Computed values

| formula | space group | functional | energy of formation [eV/atom] | experiment |
|---|---|---|---|---|
| rubidium lead oxide Rb2PbO2 | P-1 | r2SCAN+rVV10 | -1.41 | - |
| CdAg2SiTe2S2 | C2 | r2SCAN+rVV10 | -0.35 | - |
| Fe5CoGa2 | P-4m2 | r2SCAN meta-GGA | -0.10 | - |
| Ge3TcS8F48 | C2/m | r2SCAN+rVV10 | -2.07 | - |
| gadolinium niobium oxide GdNb2O6 | P-1 | r2SCAN+rVV10 | -3.15 | - |
| lanthanum cobalt germanide LaCoGe | P4/nmm | r2SCAN meta-GGA | -0.60 | - |
| GeSi7 | P-43m | r2SCAN meta-GGA | 0.00 | - |
| silver telluride AgTe2 | Pa-3 | r2SCAN+rVV10 | -0.03 | - |
| Mg3PdAl4(HPO4)4(PO4)4·8H2O | P1 | r2SCAN meta-GGA | -2.03 | - |
| Na2HgF4 | I41/amd | r2SCAN+rVV10 | -2.40 | - |
| potassium lead vanadium oxide KPbVO4 | Pnma | DFT (PBEsol) | -2.07 | - |
| Sc5InN4 | R-3m | r2SCAN meta-GGA | -1.85 | - |
| magnesium iridium oxide MgIrO4 | P21/c | r2SCAN meta-GGA | -1.46 | - |
| Li2SiOS2 | Cmc21 | HSE06 hybrid DFT | -1.67 | - |
| magnesium chromium iridium boride Mg2CrIr5B2 | P4/mbm | r2SCAN meta-GGA | -0.48 | - |
| thallium neodymium telluride TlNdTe2 | R-3m | r2SCAN+rVV10 | -1.26 | - |
| magnesium titanium oxide Mg2Ti4O9 | P-3 | r2SCAN meta-GGA | -3.21 | - |
| ordered HgSe0.8S0.2 | P3m1 | r2SCAN+rVV10 | -0.21 | - |
| intermetallic ErZr2Fe9 | R-3m | r2SCAN meta-GGA | -0.13 | - |
| hafnium gallium germanide HfGaGe | Cmcm | r2SCAN meta-GGA | -0.49 | - |
| Sb3Te2S2 | C2/m | r2SCAN+rVV10 | -0.09 | - |
| Ge23SiO48 | C2 | r2SCANh | -1.83 | - |
| intermetallic UAuGa5 | P4/mmm | r2SCAN meta-GGA | -0.29 | - |
| Zn8Mg23GeS32 | P-42m | r2SCANh | -1.44 | - |
| bismuth phosphide BiP5 | P21/m | r2SCAN+rVV10 | 0.03 | - |
| rock-salt SnSb | Fm-3m | r2SCAN+rVV10 | -0.01 | - |
| ordered Zr0.5Ti0.5O2 | P21212 | r2SCAN meta-GGA | -3.48 | ZrTiO4 (Pbcn): formation enthalpy -2024.1 kJ/mol (298 K) |
| intermetallic BaAg4 | C2/m | r2SCAN meta-GGA | -0.15 | - |
| calcium platinum nitride Ca2PtN2 | I4/mmm | r2SCAN+rVV10 | -0.90 | - |
| Sc7V9O24 | P1 | r2SCAN+U+rVV10 | -3.13 | - |
| spiroffite (Mn2Te3O8) | - | r2SCAN meta-GGA | -1.40 | - |
| Sb4S3 | R-3m | r2SCAN+D4 | -0.15 | - |